Compound, Space group, System, Method, Remark, Result, observed
Ba8In8O19, Cm, -, r²SCAN+rVV10, -, bulk modulus 100 GPa, -
Sc5MgIn2, Amm2, -, DFT-r2SCAN, the magnetic order is undecided, largest atomic moment 0.47 μB; magnetisation 0.16 T; size of the spin polarisation at Fermi level 61 %; lead of parallel spins over the best other order 0.0 meV per magnetic atom, -
Mg2CdTe3, Cc, -, "at 0 K, r²SCAN+rVV10", -, largest clamped Pockels coefficient r 3.65 pm/V; largest clamped n³r 49.1 pm/V; clamped n³r over the permittivity along the field in the best direction 6.03 pm/V, -
spinel ZnGa2O4, -, "temperature: 300, grain: 20", Boltzmann equation in the hybrid HSE06, -, "mean lattice thermal conductivity at 300 K by the Boltzmann equation in HSE06 23.34 W/(m K); lattice thermal conductivity in its worst direction at 300 K by the Boltzmann equation in HSE06 23.34 W/(m K); ratio of the best direction's lattice thermal conductivity to the worst's at 300 K by the Boltzmann equation in HSE06 1.00; mean width of the phonons, as a share of their frequency, at 300 K by the Boltzmann equation in HSE06 1.60 %; share of the lattice thermal conductivity that is tunnelling between modes at 300 K by the Boltzmann equation in HSE06 3.00 %; mean lattice thermal conductivity in grains of 20 nm at 300 K by the Boltzmann equation in HSE06 5.29 W/(m K)", "thermal conductivity = 22.13 W/(m K) (spinel, single crystal, 298 K)"
Ta5W, C2/m, -, "Eliashberg theory (on r²SCAN's linear response, with PBEsol's spin-orbit correction)", -, "Sommerfeld coefficient γ in r2SCAN, with any correction for spin-orbit coupling 25.44 mJ/(mol K²); superconducting temperature by anisotropic Eliashberg theory in r2SCAN, with any correction for spin-orbit coupling 4.3 K; electron-phonon coupling λ in r2SCAN, with any correction for spin-orbit coupling 0.72; superconducting temperature by isotropic Eliashberg theory in r2SCAN, with any correction for spin-orbit coupling 4.1 K; spread of the superconducting gap over the Fermi surface in r2SCAN, with any correction for spin-orbit coupling 36 %; London penetration depth without defects in r2SCAN, with any correction for spin-orbit coupling 38 nm", -
Y2TiN3, P-3m1, -, DFT-r2SCAN, -, shear modulus 140 GPa; Young's modulus 340 GPa, -
Ta3AlC2 MAX phase, -, -, "HSE06, intrinsic part, bands filled at 300 K", -, spin Hall conductivity in HSE06 -687 ħ/e S/cm; spin Hall conductivity in HSE06 with the spin along its own flow 309 ħ/e S/cm, -
YAl3Ge3, R-3, -, G0W0 from r²SCAN, -, lifetime of electrons at 2 eV by G0W0 12.1 fs; inelastic mean free path of electrons at 2 eV by G0W0 4.1 nm; inelastic mean free path of electrons at 5 eV by G0W0 1.3 nm; lifetime of holes at 2 eV by G0W0 10.1 fs; inelastic mean free path of holes at 2 eV by G0W0 3.6 nm, -